Within HSE06, TlScGa2O6 (Cm) is found to have a formation enthalpy of -2.04 eV/atom.
Within r2SCAN+rVV10, GaHf2AsTe2 (P-4m2) is found to have a formation enthalpy of -0.84 eV/atom.
Cl1 F6 O2 P1 (Cmm2) was studied in r2SCAN+rVV10, where its formation enthalpy equals -1.84 eV/atom.
C1 Li2 O3 (Cmc2_1) was studied in r2SCAN, where its formation enthalpy equals -2.00 eV/atom. When C1 Li2 O3 (C2/c) is measured, the formation enthalpy is -1215.9 kJ/mol (298 K).